Computed values

At the DFT-PBEsol level, RbPbBi (space group P6<sub>3</sub>mc) shows a C<sub>33</sub> of 25.43 GPa, a C<sub>44</sub> of 11.52 GPa, an isotropic Poisson ratio (VRH) of 0.281, a polycrystalline longitudinal elastic wave velocity v<sub>l</sub> of 2.172 km s⁻¹, a transverse elastic wave velocity in the polycrystal of 1.198 km s⁻¹ and a Debye temperature (elastic) of 115.0 K.